According to r2SCAN, ScHfN2 in P4/mmm has an electron–phonon coupling constant λ of 0.41, a relative contribution of the three lowest phonon branches to λ of 33 %, a superconducting T_c of 0.77 K, a T_c (anisotropic) of 1.5 K, a McMillan superconducting critical temperature of 0.95 K and an Allen–Dynes T_c of 0.96 K. At the HSE06 + spin-orbit coupling level, electrons in KNa3WO5 in C2/m (remark: The electrons are so heavy that they may hop rather than move in bands, which the calculation assumes) shows a thermopower S with 1e+18 carriers/cm³ at 900 K of -829 uV/K, a thermopower S with 1e+19 carriers/cm³ at 900 K of -630 uV/K, a thermopower S with 1e+20 carriers/cm³ at 900 K of -432 uV/K and a thermopower S with 1e+21 carriers/cm³ at 900 K of -232 uV/K. At the r2SCAN and r2SCAN+rVV10 level, SrIn(BF4)F2 in P1 (remark: signs depend on the cell's orientation) shows an ionic Pockels tensor component r11^ion of -2.74 pm/V, an ionic Pockels tensor component r12^ion of -2.97 pm/V, an ionic Pockels tensor component r61^ion of 0.58 pm/V, an ionic Pockels tensor component r23^ion of -1.10 pm/V, an ionic Pockels tensor component r31^ion of -0.62 pm/V and an ionic Pockels tensor component r13^ion of -1.21 pm/V. At the HSE06 level, CuGeTm in P6₃/mmc shows an undoped Seebeck coefficient at 300 K of -11 uV/K, an undoped Seebeck coefficient at 600 K of -21 uV/K and an undoped Seebeck coefficient at 900 K of -28 uV/K. According to r2SCAN, olivine-type LiMgO₄P has a phonon cutoff frequency of 1191 1/cm, a frequency of the highest longitudinal optical (LO) mode at the Γ point of 1191 1/cm, a phonon band center of 485 1/cm, a Debye temp. (from avg. phonon frequency) of 931 K, a maximum phonon gap width Δω_max of 276 1/cm and a zero-point energy (ZPE) of 90.3 meV atom⁻¹. According to r2SCAN + spin-orbit coupling, holes in CaBi2O4 in C2/m has a thermopower S with 1e+18 carriers/cm³ at 600 K of 804 uV/K, a thermopower S with 1e+19 carriers/cm³ at 600 K of 605 uV/K, a thermopower S with 1e+20 carriers/cm³ at 600 K of 408 uV/K and a thermopower S with 1e+21 carriers/cm³ at 600 K of 216 uV/K. At the r2SCAN level, B₄O₇Pb in Pmn2₁ (600 K) shows a lattice thermal conductivity (k_L) of 5.0 W/m-K, a lattice thermal conductivity κ_pure of isotopically pure material of 5.1 W/m-K, a lattice thermal conductivity at a crystallite size of 100 nm of 4.4 W/m-K, a lattice heat diffusivity of 1.3 mm²/s, a ρc_v of 3.89 MJ/(m³ K) and a heat-capacity-weighted anharmonic phonon linewidth as a percentage of frequency of 2.1. At the r2SCAN + spin-orbit coupling level, p-type carriers in AlGaO₃ in R32 shows a largest ratio of power factor to scattering time at 300 K of 25 ×10¹⁰ W/(m K² s), a largest ratio of power factor to scattering time at 600 K of 49 ×10¹⁰ W/(m K² s) and a largest ratio of power factor to scattering time at 900 K of 57 ×10¹⁰ W/(m K² s).